Simulation summary

We ran r2SCAN+rVV10 on Tl2Cr2TiSe6 (C2/m) and found that its T_Curie is 29 K, its magnetic transition temperature from mean-field theory (MFT) is 119 K, its ΘCW is 119 K and its magnon band width is 38 meV.
When C7H8IN (P212121) is calculated with r2SCAN+rVV10, the electron effective mass m* is 6.70 m0.
When C12H16N2O3 (P-1) is calculated with r2SCAN+rVV10, the calculated energy band gap is 4.63 eV.
We ran r2SCAN+rVV10 on Rb2RuBr2Cl4 (I4/mmm) and found that its me* in the ab plane is 3.6 m0 and its electron effective mass along [001] is 3.1 m0.